Within PET-MAD (a learned potential, unrelaxed), the B dopant occupying Si site 1 in layer 3 of an amorphous Ti0.50(Si,Ge)0.50 contact to Si0.5Ge0.5 (2 Ge and 2 Si nearest neighbors, sample 16) is found to have a segregation energy relative to the bulk of 0.179 eV.

Within HSE06 with spin–orbit coupling, the arsenic dopant replacing silicon at site 1 of atomic plane 2 (coordinated by 4 Si) at the interface between silicon and amorphous Ti0.33Si0.67, sample 2 is found to have a segregation energy relative to the bulk of -1.04 eV and an electron barrier height shift of -0.327 eV.

Within r2SCAN (VASP, relaxed), Se for Si in the film (site 1, with 4 Ti and 3 Ge as neighbours) at a contact of amorphous Ti0.62(Si,Ge)0.38 on Si0.5Ge0.5, sample 3 is found to have a segregation energy relative to the bulk of -2.36 eV, an electron barrier height shift of -0.0603 eV and an extra volume due to the impurity atom of 3.14 Å3.

Within HSE06 with spin–orbit coupling, S for Si in plane 1 (site 1, with 2 Ge and 2 Si as neighbours) at a contact of amorphous Ti0.50(Si,Ge)0.50 on Si0.5Ge0.5, sample 11 is found to have a segregation energy relative to the bulk of -1.58 eV and an electron barrier height shift of -0.110 eV.

Within r2SCAN (VASP, relaxed, spin orbit: False), Sb_Si at the a-Ti0.50(Si,Ge)0.50/Si0.5Ge0.5 contact (sample 21, plane 1, site 1, neighbors: 1 Ti, 3 Ge, 1 Si) is found to have a segregation energy relative to the bulk of -1.08 eV, an electron barrier height shift of -0.0592 eV and an extra volume due to the impurity atom of 16.1 Å3.

the Sn dopant occupying void site 2, surrounded by 2 Ti and 6 Si atoms, in the film of amorphous-Ti0.33Si0.67-on-Si contact sample 3 was studied in r2SCAN (VASP, relaxed), where its segregation energy relative to the bulk equals 0.708 eV, its electron barrier height shift equals -0.122 eV and its extra volume due to the impurity atom equals 15.9 Å3.

Within r2SCAN (our DFT code, unrelaxed, k points: 4), Ga for Ge in the film (site 3, with 4 Ti, 2 Ge and 1 Si as neighbours) at a contact of amorphous Ti0.50(Si,Ge)0.50 on Si0.5Ge0.5, sample 4 is found to have a segregation energy relative to the bulk of -0.395 eV and an electron barrier height shift of 0.053 eV.

In for Si in plane 3 (site 2, with 4 Si as neighbours) at a contact of amorphous Ti0.50Si0.50 on Si, sample 9 was studied in r2SCAN (VASP, relaxed, spin orbit: False), where its segregation energy relative to the bulk equals -1.28 eV, its electron barrier height shift equals 0.247 eV and its extra volume due to the impurity atom equals 4.94 Å3.

Within r2SCAN (VASP, relaxed, k points: 4), the selenium dopant replacing silicon at site 1 of atomic plane 1 (coordinated by 4 Si) at the interface between silicon and amorphous Ti0.50Si0.50, sample 19 is found to have a segregation energy relative to the bulk of -1.23 eV, an electron barrier height shift of -0.0884 eV and an extra volume due to the impurity atom of 7.11 Å3.

sample 3 of the Si0.5Ge0.5/amorphous Ti0.62(Si,Ge)0.38 junction with P in place of Si at site 1 of plane 3 (coordination shell: 4 Si) was studied in r2SCAN (VASP, relaxed), where its segregation energy relative to the bulk equals -0.697 eV, its electron barrier height shift equals -0.387 eV and its extra volume due to the impurity atom equals -0.443 Å3.

As for Ge in plane 1 (site 2, with 2 Ge and 2 Si as neighbours) at a contact of amorphous Ti0.50(Si,Ge)0.50 on Si0.5Ge0.5, sample 7 was studied in HSE06 with spin–orbit coupling (our DFT code), where its segregation energy relative to the bulk equals -0.697 eV and its electron barrier height shift equals -0.478 eV.

Within r2SCAN (VASP, relaxed, spin orbit: False), antimony incorporated in the film on the silicon site surrounded by 2 titanium and 2 silicon atoms (site 1) in sample 12 of silicon contacted with amorphous Ti0.50Si0.50 is found to have a segregation energy relative to the bulk of -1.12 eV, an electron barrier height shift of -0.0765 eV and an extra volume due to the impurity atom of 10.3 Å3.